DFT results

Task: estimate the GFN1-xTB (tight binding) result for Ga3 O6 Y1 (R3) ((0001) plane strained biaxially by -2%).
Answer: atomic volume 9.6 Å³ per atom

Task: estimate the PET-OMat-S+D3(BJ) (machine-learned potential) result for Cd3 Se2 Te2 Zn1 (Cm) (under uniaxial strain of -1% in the [001] direction).
Answer: atomic volume 29.8 Å³ per atom